Computed values

Crystal  System  Method  Remark  Binding energy of the defect to the domain wall, positive for attraction [eV]
substitutional Y on the Hf site with a paired O vacancy at the 180° domain boundary on the (100) plane in polar Pca2₁ HfO2  with the tetragonal pattern reversed and the polar layers in register, charge +1, defect at (0, 0, 0) and (0.25, -0.25, -0.25) of the non-polar parent's cell, 3-fold O site, one defect per 51 Å² of wall  PBEsol on r²SCAN+rVV10 geometries  not checked against measurements; the defect changes its form as the wall passes; a layer can be half reversed, so the wall's places are only nominal; the wall slides freely from some places; the wall is held partway through a step, so it depends on the defects' spacing; uncorrected for its images' field, which can attract the wall  0.924